Computed values

According to r²SCAN+rVV10, WTa2N3 (P3, no. 143) (under biaxial strain of -1.5% in the (0001) plane) has a DOS within ~0.4 eV of EF of 0.388 states/eV per atom.
According to MACE-MPA-0 (machine-learned potential), AgRb5O2S (P4/mmm, no. 123) has a lowest zone-center optical phonon frequency (negative if imaginary) of 36.52 cm⁻¹.
According to vdW-DF-cx, GaSb2Se (R3m, no. 160) (+5.4% shear, axes [0001] and [11-20]) has a DOS within ~0.2 eV of EF of 0.398 states/eV per atom, an average Fermi velocity of 6.798 10⁵ m/s, a ΔE vs. the undeformed cell of 1.312 meV/atom and a shear stress of 0.540 GPa.
At the HSE06+D3 level, C8H4N2 (P21/c) (at 1.5 GPa) shows a longest H–neighbour distance in the first coordination sphere of 1.080 Å and a volume change of -9.544 %.
At the HSE06 level, PbZr (I41/amd, no. 141) shows a calculated energy band gap of 0.00 eV.
According to PET-OMAD-S (machine-learned potential), PdLaSi2 (Cmcm, no. 63) has a GH of 45.76 GPa, a Hill Young's modulus EH of 119.9 GPa, a Poisson's ratio νH in the Hill approximation of 0.310, a polycrystalline longitudinal elastic wave velocity vl of 5.041 km s⁻¹, a S-wave velocity of the polycrystalline material of 2.645 km s⁻¹ and a Debye temperature from elastic wave velocities of 329.3 K.
At the PBEsol level, cubic TaSrO3 shows a DOS within ~0.2 eV of EF of 0.225 states/eV per atom.
At the PET-OMAD-S (machine-learned potential) level, Ba2PtCu (R3m) shows a C11 of 51.48 GPa, a C12 of 23.19 GPa, a C13 of 0.05 GPa, a C33 of -0.01 GPa and a C44 of -0.01 GPa.
According to PBEsol+SOC, ErRbS2 (R-3m, no. 166) has a maximum atom-resolved spin moment of 2.613 μB and a magnitude of the largest atomic orbital magnetic moment of 4.048 μB.
According to r²SCAN, GeO2 (germanium(IV) oxide) (P21/c, no. 14) has a lowest zone-center optical phonon frequency (negative if imaginary) of 18.43 cm⁻¹.
According to OFR2, Cu3Mn2Ge (P63/mmc, no. 194) (remark: not the ground state) has a net spin moment of 1.29 μB per atom.
At the r²SCAN+D3(BJ) level, C20H10N4S2 (P-1, no. 2) shows a calculated lowest direct bandgap of 0.973 eV.